When a Si atom (bonded to 3 N at 1.70 to 1.74 Å and 1 Br at 2.20 Å; bonded to the added Br; 2.0 Å into the amorphous Si3N4 from the interface) at a Si dangling bond (backed by three N) with added Br (charge 0; 2.6 Å into the amorphous Si3N4 from the interface) in a stack of Si₃N₄ capped with SiO₂ is calculated with r2SCAN ΔSCF on HSE06 geometries (remark: atoms' shifts narrowly missed their lab check; one small model of the interface; the frozen core made Si's shifts 12% too large in test molecules), the Si 2p core-level shift (CLS) referenced to the same atom in the defect-free cell is 0.62 eV. We ran PBEsol ΔSCF on HSE06 geometries on a Si atom (bonded to 1 F at 1.58 Å and 3 O at 1.61 Å; bonded to the added F; 5.7 Å into the amorphous SiO2 from the other interface) at a Si dangling bond (backed by three O) with added F (charge 0; 5.6 Å into the amorphous SiO2 from the interface) in a stack of SiO₂/Si(001) structure after nitridation (remark: atoms' shifts narrowly missed their lab check; one small model of the interface; the frozen core made Si's shifts 12% too large in test molecules) and found that its Si 2p core-level shift (CLS) referenced to the same atom in the defect-free cell is 0.95 eV, its Si 2p ΔBE, initial-state part (with defect minus without, same atom) is 0.74 eV and its final-state contribution to the Si 2p core-level shift relative to the same atom without the defect is 0.21 eV. We ran HSE06 ΔSCF on r2SCAN geometries on Ga replacing Si adjacent to a missing C atom (Ga_Si–V_C) in 4H-SiC (4H polytype, charge +1, on the C site with 4 Si at 1.89 Å and the Si site with 4 C at 1.89 to 1.90 Å, atom: Si with 3 C at 1.86 Å, 2.0 Å from the defect) (remark: such values missed their lab check; the frozen core may make Si's shifts 10 to 20% too large) and found that its Si 2p XPS chemical shift vs. the equivalent site in the defect-free crystal is 0.65 eV and its Si 2p BE shift referenced to the mean over Si sites in the pristine host is 0.67 eV. We ran r2SCAN ΔSCF on HSE06 geometries on a Si atom (bonded to 3 C at 1.90 to 1.95 Å and 1 Si at 2.51 Å; 1.9 Å from the defect's centre; 3.2 Å into the 4H-SiC from the interface at the Si face (0001) of 4H-SiC) at a C vacancy (charge -2; 1.3 Å into the 4H-SiC from the interface at the Si face (0001) of 4H-SiC) in a stack of SiO₂/4H-SiC stack with (0001) and (000-1) interfaces (remark: atoms' shifts narrowly missed their lab check; one small model of the interface; the frozen core made Si's shifts 12% too large in test molecules) and found that its Si 2p binding energy shift with respect to the average in the interior of defect-free 4H-SiC is -1.88 eV. We ran r2SCAN ΔSCF on HSE06 geometries on a Si atom (bonded to 4 O at 1.61 to 1.63 Å; 3.0 Å from the defect's centre; 1.1 Å into the amorphous SiO2 from the SiO2/HfO2 interface nearest the channel's upper face) at an O vacancy (charge 0; 0.9 Å into the amorphous SiO2 from the SiO2/HfO2 interface nearest the channel's upper face) in a stack of HfO₂ on Si(001) with an interfacial SiO₂ layer (remark: atoms' shifts narrowly missed their lab check; one small model of the interface; includes a wider rearrangement of the stack; its carriers may lie in a trap of the stack's own; atoms move off their sites; a lower structure may be missing; the frozen core made Si's shifts 12% too large in test molecules; not converged with the cell's size) and found that its Si 2p core-level shift (CLS) referenced to the same atom in the defect-free cell is 0.17 eV.